formula, system, theory, remark, result
P substituting for Si at the (131) twin boundary in C54 TiSi2, "1.37 solute atoms per nm², with a the shortest axis and c the longest", r2SCAN meta-GGA, not checked against measurements, "segregation energy at the most favourable site relative to the corresponding bulk TiSi₂ site, negative if bound -0.10 eV"
"Si(111), with one H on each top Si atom, then modified (H replaced by Cl: 0.9 per nm²)", "recoil ejection of Cl from the surface, kick along the outward normal to the Cl atom, which has 1 Cl-Si bond to the surface and is outermost, 1.15 nm² cell at 0 K", r2SCAN meta-GGA, -, length of the Cl-Si bond anchoring it to the surface prior to recoil 2.09 Å; Bader partial charge on the recoil chlorine atom before it is kicked -0.75 e